HISS gives a near-interfacial V_O center in the SiO2 (amorphous)/β-Ga2O3(-201) stack (5.1 Å into the amorphous SiO2 from interface 1, total charge 0, reaction: Si-Si + H2O → Si-OH + H-Si) (remark: one path at one site in one model; an end point may not be fully relaxed; not checked against measurements) an initial-state energy, EIS, with the lone neutral site and H2O in the gas phase as the energy zero of 0.36 eV, an apparent reaction barrier measured from the isolated neutral site and gaseous H2O of 1.81 eV and an energy of the final state with respect to the neutral site plus free H2O of -1.05 eV.